Calculations on AcAgOS in P4/nmm with r2SCAN yield a shear modulus of 36 GPa and a Young's modulus E of 94 GPa.
Calculations on ZnInGaTe4 in I-4 with r²SCANh yield an optical dielectric constant of 8.22, a wavenumber of the lowest optical phonon at the Γ point of 57 cm⁻¹ and a wavenumber of the highest vibrational mode at the Brillouin zone center with TO–LO splitting of 222 cm⁻¹.